MnTe (space group P6_3/mmc), (0001) biaxial strain, ε = +2.4% by GGA-PBEsol (remark: doubtful) → density of states within about 0.2 eV of the Fermi level 0.405 states/eV per atom
TaNbC2 (space group R-3m), +2.25% strain applied along the [0001] axis by r²SCAN → density of states within about 0.2 eV of the Fermi level 0.330 states/eV per atom, mean Fermi velocity 7.676 10⁵ m/s, energy relative to the unstrained cell 8.029 meV/atom, uniaxial stress, positive in tension 10.34 GPa
TiMoN2 (space group P6_3/mmc), 4 GPa by GGA-PBEsol → density of states within about 0.2 eV of the Fermi level 0.583 states/eV per atom
CuSn3O4 (space group P4/mmm), at the lattice parameters of CdSn3O4 by GGA-PBE → density of states within about 0.2 eV of the Fermi level 0.469 states/eV per atom, spin polarisation near the Fermi level -28.19 %, largest spin moment on one atom 0.235 μB